Computed values

When the surface formed by adsorbing HBr on bare InP(110) at an areal density of 0.7 nm⁻² (cell area 1.47 nm²) is calculated with r2SCAN+rVV10 (remark: from a provisional projection), the mean ICOHP of the intact back bonds to P before the modification (surface In bonded to 1 Br of the added atoms) is -4.89 eV and the mean ICOHP of the intact back bonds to P after the modification (surface In bonded to 1 Br of the added atoms) is -4.30 eV.